When an O atom (neighbours Zn at 1.91 Å (which has 3 O), Ga at 1.93 Å (4 O), Zn at 2.12 Å (4 O), In at 2.26 Å (5 O); 2.48 Å from the defect) at an O vacancy (charge +2; the missing O was bonded to 2 In and 1 Zn; nearest metals In at 2.2 Å, In at 2.4 Å, Zn at 2.6 Å, Zn at 3.7 Å and Zn at 3.7 Å) in low-density a-InGaZnO4 (ρ = 5.53 g/cm³) is calculated with r2SCAN with half a core hole (remark: such values missed their lab check; a learned potential made the glass), the ΔE_onset (O K-edge XAS, relative to the same atom without the defect) is -0.57 eV and the defect-induced shift of the same atom's O K-edge absorption centroid is -0.43 eV.
When an O atom (neighbours In at 2.08 Å (which has 5 O), Ga at 2.11 Å (5 O), In at 2.14 Å (5 O), Zn at 2.14 Å (4 O); 2.79 Å from the defect) at an O vacancy (charge +2; the missing O was bonded to 1 In, 1 Ga and 1 Zn; nearest metals Zn at 2.3 Å, In at 2.4 Å, Ga at 2.6 Å, In at 3.0 Å and In at 3.2 Å) in a-InGaZnO (In:Ga:Zn = 2:3:1) is calculated with r2SCAN with half a core hole (remark: such values missed their lab check; a learned potential made the glass; includes a lasting rearrangement of the glass), the ΔE_onset (O K-edge XAS, relative to the same atom without the defect) is -0.31 eV and the defect-induced shift of the same atom's O K-edge absorption centroid is -0.77 eV.
We ran r2SCAN with a full core hole on an O atom (neighbours Ga at 1.97 Å (which has 4 O), Zn at 1.97 Å (4 O), Zn at 2.10 Å (4 O), Zn at 2.11 Å (4 O); 3.89 Å from the defect) at an O vacancy (charge 0; the missing O was bonded to 3 Ga; nearest metals Ga at 1.6 Å, Ga at 1.7 Å, Zn at 3.4 Å, Zn at 3.4 Å and Ga at 3.5 Å) in amorphous gallium-zinc oxide (2:1 Ga:Zn) (remark: such values missed their lab check; a learned potential made the glass; includes a lasting rearrangement of the glass) and found that its ΔE_onset (O K-edge XAS, relative to the same atom without the defect) is -0.08 eV and its defect-induced shift of the same atom's O K-edge absorption centroid is -0.36 eV.
We ran LAK with a full core hole on r2SCAN geometries on an O atom (of a hydroxyl; neighbours In at 2.09 Å (which has 5 O), In at 2.14 Å (6 O), In at 2.55 Å (6 O); H at 0.992 Å; 0.99 Å from the defect) at interstitial H (charge +1; as a hydroxyl; nearest metals In at 2.5 Å, In at 2.5 Å, In at 2.8 Å, In at 3.0 Å and In at 3.1 Å) in amorphous indium-gallium oxide (2:1 In:Ga) (remark: such values missed their lab check; a learned potential made the glass) and found that its ΔE_onset (O K-edge XAS, relative to the same atom without the defect) is 2.20 eV and its defect-induced shift of the same atom's O K-edge absorption centroid is 1.06 eV.